First-principles data

With HSE06, we obtain for Ce on Mg's site in MgZnO2 (Pmc21) (an ordered alloy) a closest cerium–oxygen distance, charge state +2 of 2.08 Å, a Δr(Ce) from the lattice site, q = +2 of 0.14 Å, a closest cerium–oxygen distance, charge state +1 of 2.22 Å and a Δr(Ce) from the lattice site, q = +1 of 0.07 Å.